Simulation summary

rhenium(IV) oxide (space group P4/mmm) / r2SCAN / formation enthalpy -1.09 eV/atom [measured: ReO2 (phase not stated): formation enthalpy = -432.9 kJ/mol (298 K)]
lithium metaaluminate (space group P4/nmm) / r2SCAN / magnetization M 0.00 Bohr magnetons per atom